Calculated properties

[r²SCAN] O interstitial near the amorphous Al2O3/amorphous InGa3Zn2O8 interface, distance to interface 1 = 2.4 Å, in a-Al2O3, local coordination 3 Al + 1 O at q = 0, 4 Al at q = -2 (remark: one site in one model; the same calculation in HSE06 missed its lab check): 0/-2 trap level above the valence band edge of amorphous InGa3Zn2O8 = 1.39 eV
[r²SCAN] cubic AlAs (space group F-43m), under [210] uniaxial tensile stress (remark: this method missed its lab check): ideal strength in tension (first peak of the true stress vs. strain curve) = 17.0 GPa, ideal strength to Young's modulus ratio = 0.167
[r2SCAN on r2SCAN+rVV10 geometries] α-cristobalite SiO2(101) with 4.9 single silanols per nm², Si atom (in C10H28GeO2SbSi2; bonded to 3 C and Sb; one of 2 alike) of the adsorbed product of the step O-Ge(OEt)3* + Sb(SiMe3)3 → O-Ge(OEt)2(Sb(SiMe3)2)* + SiMe3(OEt) (earlier: Ge(OEt)4 binds at O-H and loses OEt as EtOH), coverage 0.61 per nm² (remark: the product may have lower forms; less sure, as electrons probably drifted into a level that the hole pulls down): Si Bader charge (core-hole state, incl. hole charge) = 1.23 e, change in adsorbate Bader electron population from the ground state to the core-hole state (overestimates electron transfer) = 0.07
[GGA-PBEsol] Cl grain boundary diffusion along the Σ9 (114)[1-10] symmetric tilt boundary in fcc Rh (remark: the same calculation in r2SCAN missed its lab check): relative energy of substitutional Cl, referenced to the most stable Cl state there = 0.00 eV, energy of the Cl–vacancy complex on Rh sites above the most stable Cl configuration there = 0.55 eV, energy of interstitial or interstitialcy Cl above the most favourable Cl configuration there = 0.79 eV
[r2SCAN+rVV10] Ni(100) at zero adsorbate coverage, etch step CH3Cl(g) → CH3 (on 2 Ni) + Cl (on 4 Ni) (CH3Cl breaking its C-Cl bond), A = 0.96 nm² per surface cell (remark: not checked against measurements): ΔE‡ relative to the adsorbed state = 0.43 eV, energy of the TS referenced to the separated reactants = -0.40 eV, transition-state energy relative to the final state, ETS − EFS = 2.38 eV, overall activation barrier (maximum energy increase from any state to a subsequent one) = 0.43 eV
[DD-r2SCAN] monoclinic ZrO2 (space group P21/c), Pd on Zr's site, net spin 0 μB at charge 0 and 1 μB at charge -1 (remark: the host also self-traps holes; such values missed their lab check): emission bandwidth at 0 K for hole capture by a center of charge -1 = 0.58 eV
[G0W0@ωB97X-D3(BJ)//ωB97X-D3(BJ)] gaseous GaH2(NEtMe), name: (ethylmethylamido)dihydridogallium (remark: not checked against measurements): EB of occupied level 14 (numbered from the HOMO, degenerate levels grouped) = 25.8 eV, EB of occupied level 15 (numbered from the HOMO, degenerate levels grouped) = 27.5 eV
[optB88-vdW on rev-vdW-DF2 geometries] Ir(111) (clean surface), ordered monolayer of the thiol C2H6S (R-SH → RS* + ½ H2, R = ethyl), molecular coverage 4.49 nm⁻², 2 per periodic cell (remark: not checked against measurements; noisy by about 0.05 eV): work function Φ of the uncoated substrate = 5.77 eV
[harmonic transition-state theory on optB88-vdW//rev-vdW-DF2] Al(CH3O)Cl* → Al(CH3O)* + Cl* over the clean Al-terminated D023-ZrAl3(110) surface (remark: the same calculation in rev-vdW-DF2 missed its lab check on barriers): log10 of the rate constant of the forward reaction in s⁻¹ at 200 °C = 5.4, log10 of the rate constant of the forward reaction in s⁻¹ at 300 °C = 6.6, log10 of the rate constant of the forward reaction in s⁻¹ at 400 °C = 7.5, log10(k_rev/s⁻¹) at 300 °C, per site at unit coverages = 11.5
[LAK on r2SCAN geometries] 4H-SiC (P63mc) doped with 3.8×10²⁰ cm⁻³ Al (0.781% of the C sublattice), ordered array of neutral impurities on quasi-cubic (k) sites, 4 nearest-neighbor Si, pure host's r2SCAN lattice, local symmetry 3m, spin-orbit coupling neglected (remark: not checked against measurements; another form is close in energy, and other methods may prefer it): magnetic moment per impurity atom = 1 μB, local spin moment m_Al = 0.14 μB, magnetic moment on the nearest neighbors of Al = 0.20 μB
[HSE06 on r2SCAN geometries] amorphous oxide with a metal composition of In:Ga:Zn = 1:3:6, Zn atom (neighbours O at 1.93, 2.01 and 2.09 Å; H at 1.63 Å; nearest metal In at 3.14 Å; 1.63 Å from the defect) at an O vacancy holding one H (charge -1; as H on metal; the missing O was bonded to 4 Zn; nearest metals Zn at 1.6 Å, Zn at 1.8 Å, Zn at 1.8 Å, Zn at 2.3 Å and Zn at 3.1 Å) (remark: such values missed their lab check; a learned potential made the glass; metals trap two of the electrons, and in HSE06 such forms are almost never as stable as charge +1): C_Q (e²qQ/h) of ⁶⁷Zn = -13.4 MHz, EFG asymmetry parameter η = 0.42
[GGA-PBEsol] W monomer on Mo(110) with a quarter of the first-layer atoms replaced by Zr (remark: the same calculation in r2SCAN+rVV10 missed its lab check on metal adatoms; the added element's arrangement is assumed): atomic adsorption energy with respect to the isolated atom (negative means binding) = -7.423 eV
[rev-vdW-DF2] decomposition of adsorbed CHC to adsorbed CH and adsorbed atomic carbon on Al-terminated Ni2Al3(10-11): r‡(C–C), breaking bond = 1.99 Å, magnitude of the TS imaginary frequency with the slab atoms held fixed = 339 1/cm, net Bader charge of the adsorbate at the transition state = -3.59 e, ZPE(TS) − ZPE(reactant state) = -0.05 eV
[ωB97M-V/SMD//B3LYP-D4] the aqueous cleavage of the Si-O bond of Si(OH)3-OH by F⁻, 4 further explicit waters, etchant at 1 mol/L, associative path (remark: this method missed its lab check): contribution of the gas-phase electronic energy to Δ‡G at T = 25 °C = -67.1 kJ mol⁻¹, continuum solvation contribution to the Gibbs energy of activation at 25 °C = 71.1 kJ mol⁻¹, zero-point vibrational energy (ZPVE) contribution to the Gibbs energy of activation at 25 °C = 8.5 kJ mol⁻¹, finite-temperature enthalpy correction to the Gibbs free energy barrier (without ZPVE) at 25 °C = -5.5 kJ mol⁻¹, entropic barrier −TΔS‡ at 25 °C = 64.0 kJ mol⁻¹
[B3LYP-D4/C-PCM] first transition state in aqueous cleavage of the Sn-O bond of Sn(OH)3-OSn(OH)3 (cluster model of SnO2) by HF2⁻ with NH4⁺, 3 further explicit waters, etchant at 1 mol/L, its parts already together, a path on which the metal first binds the new group; at this point: Sn-F forms and H transfer: magnitude of the imaginary wavenumber = 75 1/cm, r(Sn–F, forming) = 2.550 Å, angle between the forming bond and the leaving-group bond = 109 degrees
[PBE0-D3(BJ)//ωB97X-D3(BJ)] the gas-phase dissociative ionization e⁻ + YCl2(NHtBu) → YCl(NHtBu) + Cl⁺ + 2 e⁻ (remark: not checked against measurements): thermochemical threshold at 0 K = 18.29 eV
[HSE06 ΔSCF on r2SCAN geometries] amorphous oxide with a metal composition of In:Ga:Zn = 10:1:1, In atom (neighbours O at 2.19, 2.23, 2.23, 2.29 and 2.42 Å; H at 1.78 Å; nearest metal Zn at 2.94 Å; 1.78 Å from the defect) at an O vacancy holding one H (charge -1; as H on metal; the missing O was bonded to 4 In; nearest metals In at 1.7 Å, In at 1.9 Å, In at 2.6 Å, In at 2.6 Å and In at 4.0 Å) (remark: not checked against measurements; a learned potential made the glass; it may ionize in a larger cell; metals trap two of the electrons, and in HSE06 such forms are almost never as stable as charge +1; without the cell's charged background, about 0.2 eV higher per unit of positive charge): In 3d core-level binding energy shift relative to the In average in the defect-free film = -0.03 eV
[PBEsol on HSE06 geometries] a-HfO2 on a-In3GaZn2O8, model's 2 O atoms bonded to three Hf and one In in the amorphous HfO2 in a stack (remark: atoms' shifts narrowly missed their lab check; one small model of the interface): mean initial-state O 1s binding energy shift relative to the average in the amorphous HfO2 interior = 0.66 eV, min. initial-state O 1s CLS (vs. a-HfO2 interior average) = 0.59 eV, maximum O 1s binding-energy shift in the initial-state approximation, referenced to the mean in the amorphous HfO2 interior = 0.74 eV
[rev-vdW-DF2] adsorbed Mo(NH3)I2 on β-phase Mo2N(001) with a mixed Mo–N termination (remark: some starts fell apart, so it may be short-lived): net atoms-in-molecules (AIM) charge of the adsorbate = -0.18 e, adsorption-induced work function change at a coverage of one adsorbate per 1.08 nm² = -0.64 eV, maximum harmonic vibrational wavenumber of the adsorbate = 3417 1/cm
[DD-RSH-CAM] triclinic ordered GeSe0.25S0.75 (space group P-1), Ru in an interstitial position (Ru_i), chemically ordered alloy (remark: a lower state may be missing; this method missed its lab check): most positive stable charge = 2 e, minimum stable charge state = -2 e
[GGA-PBEsol] diffusion of Cl along the Σ11 (113)[1-10] symmetric tilt GB in fcc Au (remark: the same calculation in r2SCAN missed its lab check): vacancy-mediated migration barrier of substitutional Cl on Au sites along [1-10], as an Cl–vacancy pair = 0.89 eV, vacancy-mediated migration barrier of substitutional Cl on Au sites along [33-2], as an Cl–vacancy pair = 1.25 eV, Cl interstitial(cy) migration barrier along [1-10] = 0.37 eV, Cl interstitial(cy) migration barrier along [33-2] = 0.47 eV
[DD-r2SCAN] β-Si3N4 (space group P63/m), C on N's site next to Ge on Si's site, in its lowest form at each charge (remark: not checked against measurements): trap level Et − Ev (+1/0) = 1.51 eV, pressure derivative of the (+1/0) level position above the valence-band maximum = 18 meV/GPa, d[EC − ε(+1/0)]/dP = -4 meV/GPa
[optB88-vdW//rev-vdW-DF2] surface step AlH2* + CuI* → AlH2I* + Cu* on the Al/Cu-terminated (101) surface of θ-CuAl2 (remark: this method puts whole depositions too far uphill): reaction energy with each species adsorbed separately = -0.02 eV
[PBEsol on HSE06 geometries] cubic C (space group Fd-3m), substitutional Mo (Mo_C), charge +1, spin 1/2, about C2v symmetry, nucleus: Mo with 12 C at 1.85 to 2.57 Å, part of the defect and with the most spin (remark: transition-metal guests' couplings missed their lab check; the orbital term is left out, and may be large): isotropic hyperfine coupling constant a_iso of ⁹⁵Mo = 37.3 MHz, anisotropic ⁹⁵Mo hyperfine constant b (A∥ = a + 2b) = 28.4 MHz
[HSE06 on r2SCAN geometries] amorphous Ga-Zn oxide (Ga:Zn = 1:1), O atom (bonded to 3 Ga; 3.95 Å from the defect) at interstitial H (charge +1; as a hydroxyl; nearest metals Zn at 2.4 Å, Zn at 2.4 Å, Zn at 2.6 Å, Ga at 2.7 Å and Zn at 2.7 Å) (remark: such values missed their lab check; a learned potential made the glass; includes a lasting rearrangement of the glass): NQCC C_Q for ¹⁷O = 6.57 MHz
[LAK on r2SCAN geometries] amorphous oxide with a metal composition of In:Ga:Zn = 1:2:1, O atom (bonded to 2 Ga and 1 Zn; 3.06 Å from the defect) at interstitial H (charge -1; as H on metal; nearest metals Ga at 1.5 Å, Ga at 2.6 Å, Ga at 2.8 Å, Ga at 3.4 Å and Zn at 3.4 Å) (remark: such values missed their lab check; a learned potential made the glass; usually not the lowest form at this charge; includes a lasting rearrangement of the glass): NQCC C_Q for ¹⁷O = 4.31 MHz
[r2SCAN on HSE06 geometries] cubic BN (space group F-43m), B-site Cr (Cr_B), charge 0, spin 3/2, about C2v symmetry, nucleus: B with 4 N at 1.53 to 1.58 Å, 2.66 Å from the atom with the most spin, mean of 4 alike: atomic spin population (Voronoi partitioning) = 0.019 electrons
[HISS] interstitial carbon near the interfaces of SiO2 on the polar basal faces of 4H-SiC, 6.1 Å inside 4H-SiC at interface 2 with SiO2 (C face, (000-1)), bonds to 1 C plus 2 Si in the +2 charge state and to 4 Si in the -2 charge state (remark: one site in one model; a lower state of another sort isn't counted; the defect moves or rebonds away from this site; its depth differs with its charge; the same calculation in HSE06 missed its lab check): position of the -1/-2 charge transition level relative to the valence-band maximum of 4H-SiC = 3.15 eV
[B2GP-PLYP-D3(BJ)//ωB97X-D3(BJ)] gas-phase dissociative ionization e⁻ + W(CO)4(PMe3) → W(CO)3(PMe3)⁺ + CO + 2 e⁻ (remark: not checked against measurements): thermochemical threshold at 0 K = 9.31 eV
[rev-vdW-DF2] amorphous InGaZnO4 with 6.9 OH per nm², band of the bend of OH bonded to Ga (one mode per cell) at the reacting site before the step O-SiH2(NHtBu)* + H2O → O-SiH2(OH)* + tBuNH2 (earlier: SiH2(NHtBu)2 binds at O-H and loses NHtBu as tBuNH2), 1.2 nm² cell (remark: such values missed their lab check in r2SCAN+rVV10; one small patch, and a learned potential made the glass): harmonic frequency ω = 840 1/cm
[DD-PBE0 on HSE06 geometries] GaN, Ga-site Sr (Sr_Ga), charge 0, spin 1/2, about Cs symmetry, nucleus: Ga with 4 N at 1.92 to 1.96 Å, 1.96 Å from the atom with the most spin, mean of 2 alike: ⁶⁹Ga quadrupolar coupling constant CQ = 21.1 MHz, atomic spin population (Voronoi partitioning) = -0.007 electrons
[r2SCAN with a full core hole] amorphous In-Ga oxide (In:Ga = 1:1), O atom (neighbours In at 2.06 Å (which has 5 O), In at 2.06 Å (5 O), In at 2.11 Å (6 O); 2.77 Å from the defect) at an O vacancy (charge 0; the missing O was bonded to 3 In and 1 Ga; nearest metals Ga at 1.5 Å, In at 2.0 Å, In at 2.4 Å, In at 2.5 Å and Ga at 3.5 Å), 1 eV broadening, energy scale calibrated to ZnO's measured peak (remark: not checked against measurements; a learned potential made the glass): maximum cross-section σ_max of the 1st of 3 O K-edge absorption peaks = 1.15 Mb, maximum cross-section σ_max of O K-edge absorption peak 2 of 3 = 0.61 Mb, absolute height of the 3rd of 3 oxygen K-edge absorption peaks = 0.57 Mb